Computed values

We ran HSE06@PBE on the (11-20) surface of ZnSiN2 (R3m) (9.2 Å film) and found that its theoretical smallest direct gap is 2.572 eV.
We ran SevenNet-l3i5 (machine-learned potential) on NbCrC (P4/nmm) and found that its formation energy per atom is -0.34 eV/atom.